DFT results

## shorted FeCAP made of (001)-oriented Pca21 ZrO2 and (100)-oriented, oxygen-terminated RuO2 electrodes, 8 cation planes thick, rutile RuO2 strained to fit the film, abrupt single-domain model, polarization counted from cubic fluorite, polarized from bottom to top, with one O moved from the film's outermost layer into the electrode at the top interface, one per 80 Å², neutral cell
RPBE on r2SCAN+rVV10 geometries results
remark: the same calculation in r2SCAN+rVV10 missed its lab check; an electrode reconstructed; an energy is sensitive to spin; the film's middle turned into the tetragonal phase
energy to move that O into the electrode: 4.37 eV

## a shorted capacitor of polar (Pca21) ZrO2 (001) between Ru(0001) electrodes, 8 cation planes thick, hcp Ru strained to fit the film, abrupt single-domain model, polarization counted from cubic fluorite, polarized from bottom to top, with one O moved from the film's outermost layer into the electrode at the top interface, one per 80 Å², neutral cell
LDA on r2SCAN+rVV10 geometries results
remark: the same calculation in r2SCAN+rVV10 missed its lab check; the electrode is strained by up to 5.5%; includes a slide or shear of the stack
energy to move that O into the electrode: 3.94 eV

## short-circuited metal-ferroelectric-metal capacitor with (001)-oriented Pca21 ZrO2 and CoAl(110) electrodes, 8 cation planes thick, CsCl-type CoAl strained to fit the film, abrupt single-domain model, polarization counted from cubic fluorite, polarized from bottom to top, with one O moved from the film's outermost layer into the electrode at the top interface, one per 80 Å², neutral cell
PBEsol on r2SCAN+rVV10 geometries results
remark: the same calculation in r2SCAN+rVV10 missed its lab check; the electrode is strained by up to 6.5%
energy to move that O into the electrode: 2.46 eV

## polar orthorhombic HfO2(001) thin film (space group Pca2_1) with cobalt-terminated CoSi2(001) top and bottom electrodes shorted together, 8 cation planes thick, fluorite-type CoSi2 strained to fit the film, abrupt single-domain model, polarization counted from cubic fluorite, polarized from bottom to top, with one O moved from the film's outermost layer into the electrode at the bottom interface, one per 52 Å², neutral cell
PBEsol on r2SCAN+rVV10 geometries results
remark: the same calculation in r2SCAN+rVV10 missed its lab check; the electrode is strained by up to 5.6%
energy to move that O into the electrode: 2.68 eV

## polar orthorhombic ZrO2(001) thin film (space group Pca2_1) with silicon-terminated WSi2(001) top and bottom electrodes shorted together, 8 cation planes thick, tetragonal WSi2 strained to fit the film, abrupt single-domain model, polarization counted from cubic fluorite, polarized from bottom to top, with one O moved from the film's outermost layer into the electrode at the top interface, one per 53 Å², neutral cell
r2SCAN+rVV10 results
remark: this method missed its lab check
energy to move that O into the electrode: 4.20 eV